- copper (space group No. 225), V-C pair (V on Cu's site and interstitial C), 108-site supercell: PBEsol on rescaled r2SCAN geometries (remark: not checked against measurements; only an order of magnitude, with no vibrational entropy) log10 of the equilibrium pairing constant (the pairs' concentration over the product of the lone atoms', all per host atom, in dilute solution at 100 °C) 16.4, log10 of the equilibrium pairing constant (the pairs' concentration over the product of the lone atoms', all per host atom, in dilute solution at 400 °C) 9.4
- molybdenum (space group No. 229), Ti-F pair (Ti on Mo's site and F off-centre on a vacant Mo site), 108-site supercell: r2SCAN (remark: not checked against measurements; may include binding to the vacancy beside F; only an order of magnitude, with no vibrational entropy) log10 of the equilibrium pairing constant (the pairs' concentration over the product of the lone atoms', all per host atom, in dilute solution at 100 °C) 6.0, log10 of the equilibrium pairing constant (the pairs' concentration over the product of the lone atoms', all per host atom, in dilute solution at 400 °C) 3.6